DFT results

| Compound | System | Theory | Remark | Result |
|---|---|---|---|---|
| reaction AlH2(Cp)* → AlH2* + (Cp)* on Al/Sc-terminated Al3Sc(111) | - | optB88-vdW//rev-vdW-DF2 | the same calculation in rev-vdW-DF2 missed its lab check | activation barrier from the adsorbed reactant 0.14 eV; energy of the transition state relative to the gas-phase reactant -1.63 eV |
| Ni(CO)2* → Ni(CO)* + CO* reaction on nickel-terminated δ-Ni2Si(100) (axes b < a < c) | - | r2SCAN+rVV10//rev-vdW-DF2 | the same calculation in rev-vdW-DF2 missed its lab check | activation barrier from the adsorbed reactant 0.14 eV |
| reaction Rh(acac)(cod)* → Rh(acac)* + cod* on Rh(111) | acac: acetylacetonate, cod: 1,5-cyclooctadiene | RPBE//rev-vdW-DF2 | the path may rise further; only an estimate, as no saddle converged; the reactant is unbound in this method, so this means little | activation barrier from the adsorbed reactant 2.03 eV |
| SiH4* → SiH3* + H* on Si-terminated CoSi2(111) with 16.1 Si/nm² preadsorbed | 1.12 nm² cell | optB88-vdW//rev-vdW-DF2 | the same calculation in rev-vdW-DF2 missed its lab check on clean surfaces' barriers | activation barrier from the adsorbed reactant 0.70 eV; reverse activation barrier from the separately adsorbed products 1.59 eV; energy of the transition state relative to the gas-phase reactant 0.46 eV |